DFT results

Task: estimate the a calculation of effective masses (r2SCAN on HSE06's structure, without spin-orbit coupling) result for CdSb2O4 (space group P42/mbc).
Answer: holes' distance to the next band at their edge 0.16 eV

Task: estimate the a calculation of effective masses (r2SCAN on HSE06's structure, without spin-orbit coupling) result for LiSi2N3 (space group Cmc21).
Answer: holes' distance to the next band at their edge 0.11 eV